Computed values

According to GGA-PBEsol, B2 WMo has a mean density of states in a window of roughly ±0.2 eV centred on E<sub>F</sub> of 0.535 states/eV per atom and an energy relative to the Ama2 phase of -101.8 meV atom⁻¹. According to RPBE, VO<sub>2</sub>(R) has a mean density of states in a window of roughly ±0.2 eV centred on E<sub>F</sub> of 0.534 states/eV per atom, a spin polarisation of the electronic states near the Fermi level of 99.49 % and a largest on-site spin moment of 1.074 Bohr magnetons. At the DFT-LDA level, AgIn<sub>2</sub>Sn (Cmmm, no. 65) shows a mean density of states in a window of roughly ±0.2 eV centred on E<sub>F</sub> of 0.469 states/eV per atom. At the GGA-PBE level, Sn<sub>4</sub>SiGe<sub>3</sub> (Pm, no. 6) shows a mean density of states in a window of roughly ±0.2 eV centred on E<sub>F</sub> of 0.022 states/eV per atom. According to TPSS, WTaSe3Te (P3m1) (-1.6% uniaxial strain along [11-20]) has a mean density of states in a window of roughly ±0.2 eV centred on E<sub>F</sub> of 0.692 states/eV per atom. At the GGA-PBEsol level, MnCoNi (P3m1) shows a mean density of states in a window of roughly ±0.2 eV centred on E<sub>F</sub> of 1.537 states/eV per atom, a mean carrier speed at the Fermi energy of 2.561 10⁵ m/s, a spin polarisation of the electronic states near the Fermi level of 3.43 % and a largest on-site spin moment of 0.759 Bohr magnetons. At the GGA-PBE level, rock salt CeN (remark: doubtful) shows a mean density of states in a window of roughly ±0.2 eV centred on E<sub>F</sub> of 1.496 states/eV per atom. According to PBE+SOC, Li6CSe (P-6m2) (on the lattice of Li6CS) has a mean density of states in a window of roughly ±0.2 eV centred on E<sub>F</sub> of 0.106 states/eV per atom. At the DFT-LDA level, Cu<sub>2</sub>NiSn (Pm, no. 6) shows a mean density of states in a window of roughly ±0.2 eV centred on E<sub>F</sub> of 0.432 states/eV per atom. According to TPSS, HfZr<sub>3</sub>C<sub>2</sub>N<sub>2</sub> (Cm, no. 8) (+1.5% biaxial strain in the (100) plane) has a mean density of states in a window of roughly ±0.2 eV centred on E<sub>F</sub> of 0.260 states/eV per atom. At the SCAN level, Ag<sub>2</sub>PtNi (P3m1, no. 156) shows a mean density of states in a window of roughly ±0.2 eV centred on E<sub>F</sub> of 0.471 states/eV per atom, a mean carrier speed at the Fermi energy of 6.280 10⁵ m/s, a spin polarisation of the electronic states near the Fermi level of -30.88 % and a largest on-site spin moment of 1.106 Bohr magnetons. According to r²SCAN, WAs<sub>2</sub> (C2/m, no. 12) (-2.4% biaxial strain in the (010) plane) has a mean density of states in a window of roughly ±0.2 eV centred on E<sub>F</sub> of 0.395 states/eV per atom. According to rev-vdW-DF2, VWC<sub>2</sub> (Pmm2, no. 25) has a mean density of states in a window of roughly ±0.2 eV centred on E<sub>F</sub> of 0.750 states/eV per atom and a mean carrier speed at the Fermi energy of 2.958 10⁵ m/s. At the GGA-PBE level, a 2D sheet of MoZrSe<sub>4</sub> (on the lattice of MoReSe4) shows a mean density of states in a window of roughly ±0.2 eV centred on E<sub>F</sub> of 0.658 states/eV per atom. According to GGA-PBE, RhCu<sub>2</sub>Al<sub>3</sub> (Fmm2, no. 42) has a mean density of states in a window of roughly ±0.2 eV centred on E<sub>F</sub> of 0.382 states/eV per atom. In the lab, SrRuO3 (perovskite, Pnma) shows an ordered moment of 1.4 μB (for Ru, neutron diffraction). According to DFT-LDA, SrRuO<sub>3</sub> (Imma, no. 74) has a mean density of states in a window of roughly ±0.2 eV centred on E<sub>F</sub> of 0.727 states/eV per atom, a spin polarisation of the electronic states near the Fermi level of -9.87 % and a largest on-site spin moment of 1.009 Bohr magnetons. At the GGA-PBE level, WMoN2 (P63/mmc) (+0.75% uniaxial strain along [0001]) shows a mean density of states in a window of roughly ±0.2 eV centred on E<sub>F</sub> of 0.366 states/eV per atom. According to PBE+D3(BJ), TiPtSe<sub>4</sub> (P2/m, no. 10) (on the lattice of TiPtS4) (remark: doubtful) has a mean density of states in a window of roughly ±0.2 eV centred on E<sub>F</sub> of 0.271 states/eV per atom. At the AM05 level, PdFe<sub>2</sub> (Fmmm, no. 69) (on the lattice of MnFe2) shows a mean density of states in a window of roughly ±0.2 eV centred on E<sub>F</sub> of 0.998 states/eV per atom, a mean carrier speed at the Fermi energy of 3.966 10⁵ m/s, a spin polarisation of the electronic states near the Fermi level of 9.50 % and a largest on-site spin moment of 2.249 Bohr magnetons. According to GGA-PBEsol, CuGa (P4/mmm) has a mean density of states in a window of roughly ±0.2 eV centred on E<sub>F</sub> of 0.334 states/eV per atom. According to revTPSS, Co<sub>4</sub>C<sub>2</sub>AsCl (P-6m2, no. 187) has a mean density of states in a window of roughly ±0.2 eV centred on E<sub>F</sub> of 0.420 states/eV per atom. According to GGA-PBE, MnFe<sub>2</sub>Co<sub>2</sub> (Fmmm, no. 69) (+2.25% biaxial strain in the (001) plane, other dimensions held) has a mean density of states in a window of roughly ±0.2 eV centred on E<sub>F</sub> of 1.007 states/eV per atom, a spin polarisation of the electronic states near the Fermi level of 7.39 % and a largest on-site spin moment of 2.533 Bohr magnetons. According to r²SCAN, ZrNbN<sub>2</sub> (P-6m2, no. 187) has a mean density of states in a window of roughly ±0.2 eV centred on E<sub>F</sub> of 0.382 states/eV per atom and a mean carrier speed at the Fermi energy of 4.225 10⁵ m/s. At the AM05 level, Nb<sub>6</sub>CN<sub>2</sub> (P-3m1, no. 164) (-3% biaxial strain in the (0001) plane) (remark: doubtful: the average over energy may be far from the value at the Fermi level itself, and can even change the other way) shows a mean density of states in a window of roughly ±0.2 eV centred on E<sub>F</sub> of 0.466 states/eV per atom. According to GGA-PBE, Zr<sub>3</sub>Fe<sub>4</sub>Sb<sub>2</sub> (P-62m, no. 189) (+4.5% uniaxial strain along [11-20], other dimensions held) (remark: doubtful: the average over energy may be far from the value at the Fermi level itself, and can even change the other way) has a mean density of states in a window of roughly ±0.2 eV centred on E<sub>F</sub> of 0.832 states/eV per atom. According to GGA-PBEsol, ZrRuSi (P-62m, no. 189) (+3% biaxial strain in the (11-20) plane, other dimensions held) has a mean density of states in a window of roughly ±0.2 eV centred on E<sub>F</sub> of 0.465 states/eV per atom, a strain energy of 36.84 meV atom⁻¹ and a ⟨σ<sub>∥</sub>⟩ (tension positive) of 12.28 GPa. At the r²SCAN level, TaNb<sub>2</sub>C<sub>3</sub> (I4/mmm, no. 139) (on the lattice of TaNb2N3) shows a mean density of states in a window of roughly ±0.2 eV centred on E<sub>F</sub> of 0.271 states/eV per atom. According to GGA-PBE, W3Mo4 (R3m) (+1.5% uniaxial strain along [0001]) has a mean density of states in a window of roughly ±0.2 eV centred on E<sub>F</sub> of 0.526 states/eV per atom. At the r²SCAN level, AgPt<sub>3</sub>Au<sub>2</sub> (C2, no. 5) (+1.6% biaxial strain in the (001) plane) shows a mean density of states in a window of roughly ±0.2 eV centred on E<sub>F</sub> of 0.622 states/eV per atom, a strain energy of 5.759 meV atom⁻¹ and a ⟨σ<sub>∥</sub>⟩ (tension positive) of 3.522 GPa. According to AM05, PtNiCo<sub>3</sub> (P3m1, no. 156) has a mean density of states in a window of roughly ±0.2 eV centred on E<sub>F</sub> of 0.936 states/eV per atom, a spin polarisation of the electronic states near the Fermi level of -64.86 % and a largest on-site spin moment of 1.802 Bohr magnetons. At the r²SCAN level, Ni<sub>4</sub>SiGe<sub>3</sub> (Pm, no. 6) (+2% biaxial strain in the (001) plane) shows a mean density of states in a window of roughly ±0.2 eV centred on E<sub>F</sub> of 0.279 states/eV per atom. At the GGA-PBE level, Cs<sub>2</sub>PtAuO<sub>6</sub> (Fm-3m, no. 225) (at 5 GPa) shows a mean density of states in a window of roughly ±0.2 eV centred on E<sub>F</sub> of 1.115 states/eV per atom.